With LAK on r²SCAN geometries, we obtain for an O atom (bonded to 2 Ga and 1 Zn; 2.49 Å from the defect) at interstitial H (charge -1; as a hydroxyl; nearest metals Ga at 2.4 Å, Zn at 2.5 Å, Zn at 2.9 Å, Zn at 2.9 Å and Ga at 3.1 Å) in non-crystalline InGaZnO4 formed by cooling at 3 kelvin per picosecond (remark: such values missed their lab check; a learned potential made the glass; metals trap two of the electrons, and in HSE06 such forms are almost never as stable as charge +1) a C_Q(¹⁷O) of 3.93 MHz.